[BEEF-vdW on rev-vdW-DF2 geometries] clean rhodium (111) surface, ordered monolayer of the phosphonic acid C12H27O3P (R-PO(OH)2 → RPO3* + H2, R = dodecyl), 4.6 molecules per nm², 2 per cell (remark: not checked against measurements): reaction energy per molecule (from the uncoated surface and the gas, negative if favourable) = -0.85 eV, work function of the uncoated surface = 5.36 eV
[optB88-vdW on rev-vdW-DF2 geometries] bare tetragonal SrTiO3(001), SrO-ended, ordered monolayer of C6H6O (R-OH → RO* + H*, R = phenyl, H* on a surface anion), 3.3 molecules per nm², 1 per cell (remark: not checked against measurements): reaction energy per molecule (from the uncoated surface and the gas, negative if favourable) = -2.05 eV
[rev-vdW-DF2] clean iridium (111) surface, ordered monolayer of the phosphonic acid C11H25O4P (R-PO(OH)2 → RPO3H* + ½ H2, R = 11-hydroxyundecyl), 4.49 molecules per nm², 2 per cell (remark: not checked against measurements; a thicker slab probably binds a little more strongly): reaction energy per molecule (from the uncoated surface and the gas, negative if favourable) = -2.17 eV, reaction energy per area (from the uncoated surface and the gas, negative if favourable) = -9.7 eV/nm²
[optB88-vdW on rev-vdW-DF2 geometries] unpassivated (110) face of rutile-structured TiO2, ordered monolayer of the thiol C10H5F17S (R-SH → RS* + H*, R = 1H,1H,2H,2H-perfluorodecyl, H* on a surface anion), 3.49 molecules per nm², 2 per cell (remark: not checked against measurements; sensitive to the slab's thickness; protons moved, so the layer isn't quite the equation's product): reaction energy per molecule (from the uncoated surface and the gas, negative if favourable) = -2.06 eV
[rev-vdW-DF2] clean monoclinic ZrO2(-111), ordered monolayer of the thiol C7H8S (R-SH → RS* + H*, R = benzyl, H* on a surface anion), 4.51 molecules per nm², 2 per cell (remark: not checked against measurements; protons moved, so the layer isn't quite the equation's product): reaction energy per molecule (from the uncoated surface and the gas, negative if favourable) = -1.47 eV, reaction energy per area (from the uncoated surface and the gas, negative if favourable) = -6.6 eV/nm²
[optB88-vdW on rev-vdW-DF2 geometries] pristine (110) face of NiAl, ordered monolayer of the alkyne C10H18 (R-C≡CH → RCC* + ½ H2, R = octyl), 4.33 molecules per nm², 1 per cell (remark: not checked against measurements): reaction energy per molecule (from the uncoated surface and the gas, negative if favourable) = -2.01 eV
[optB88-vdW on rev-vdW-DF2 geometries] bare Ru(0001), ordered monolayer of C6H6O (R-OH → RO* + ½ H2, R = phenyl), 3.17 molecules per nm², 1 per cell (remark: not checked against measurements; a ring has leant over, and binds through its carbons): reaction energy per molecule (from the uncoated surface and the gas, negative if favourable) = -1.22 eV
[rev-vdW-DF2] bare Pt(111), ordered monolayer of the phosphonic acid C6H7O3P (R-PO(OH)2 → RPO3H* + ½ H2, R = phenyl), 3.75 molecules per nm², 1 per cell (remark: not checked against measurements): reaction energy per molecule (from the uncoated surface and the gas, negative if favourable) = -1.16 eV, reaction energy per area (from the uncoated surface and the gas, negative if favourable) = -4.4 eV/nm², work function of the uncoated surface = 5.99 eV
[optB88-vdW on rev-vdW-DF2 geometries] pristine (110) face of RuO2, ordered monolayer of the phosphonic acid C4H11O3P (R-PO(OH)2 → RPO3H* + H*, R = butyl, H* on a surface anion), 3.4 molecules per nm², 2 per cell (remark: not checked against measurements; r2SCAN+rVV10's magnetism here may be an artefact; a proton has passed between the heads, so the equation gives their average form; without spin, though the layer may be magnetic): reaction energy per molecule (from the uncoated surface and the gas, negative if favourable) = -3.56 eV
[rev-vdW-DF2] unpassivated (110) face of rutile-structured SnO2, ordered monolayer of the thiol C6H5F9S (R-SH → RS* + H*, R = 1H,1H,2H,2H-perfluorohexyl, H* on a surface anion), 2.33 molecules per nm², 1 per cell (remark: not checked against measurements; sensitive to the slab's thickness): reaction energy per molecule (from the uncoated surface and the gas, negative if favourable) = -2.33 eV, reaction energy per area (from the uncoated surface and the gas, negative if favourable) = -5.4 eV/nm²
[BEEF-vdW on rev-vdW-DF2 geometries] pristine (100) face of TiC, ordered monolayer of the carboxylic acid C13H26O2 (R-COOH → RCOO* + ½ H2, R = dodecyl), 5.36 molecules per nm², 1 per cell (remark: not checked against measurements): reaction energy per molecule (from the uncoated surface and the gas, negative if favourable) = -1.33 eV, work function of the uncoated surface = 4.64 eV
[rev-vdW-DF2] pristine (100) face of MgO, ordered monolayer of the phosphonic acid C8H19O3P (R-PO(OH)2 → RPO3H* + H*, R = octyl, H* on a surface anion), 3.25 molecules per nm², 2 per cell (remark: not checked against measurements): reaction energy per molecule (from the uncoated surface and the gas, negative if favourable) = -2.81 eV, reaction energy per area (from the uncoated surface and the gas, negative if favourable) = -9.1 eV/nm²
[rev-vdW-DF2] clean molybdenum (110) surface, ordered monolayer of the thiol C11H25NS (R-SH → RS* + ½ H2, R = 11-aminoundecyl), 3.58 molecules per nm², 1 per cell (remark: not checked against measurements): reaction energy per molecule (from the uncoated surface and the gas, negative if favourable) = -3.50 eV, reaction energy per area (from the uncoated surface and the gas, negative if favourable) = -12.5 eV/nm², work function of the uncoated surface = 4.82 eV
[BEEF-vdW on rev-vdW-DF2 geometries] bare GaN(10-10), ordered monolayer of the thiol C12H23F3S (R-SH → RS* + H*, R = 12,12,12-trifluorododecyl, H* on a surface anion), 4.06 molecules per nm², 2 per cell (remark: not checked against measurements): reaction energy per molecule (from the uncoated surface and the gas, negative if favourable) = -3.19 eV
[BEEF-vdW on rev-vdW-DF2 geometries] clean nickel (111) surface, ordered monolayer of the phosphonic acid C18H39O3P (R-PO(OH)2 → RPO3H* + ½ H2, R = octadecyl), 3.85 molecules per nm², 1 per cell (remark: not checked against measurements): reaction energy per molecule (from the uncoated surface and the gas, negative if favourable) = -2.07 eV, work function of the uncoated surface = 5.28 eV
[rev-vdW-DF2] clean aluminum (111) surface, ordered monolayer of the alkyne C8H6 (R-C≡CH → RCC* + ½ H2, R = phenyl), 4.84 molecules per nm², 2 per cell (remark: not checked against measurements; a thicker slab binds a little more weakly): reaction energy per molecule (from the uncoated surface and the gas, negative if favourable) = -0.89 eV, reaction energy per area (from the uncoated surface and the gas, negative if favourable) = -4.3 eV/nm²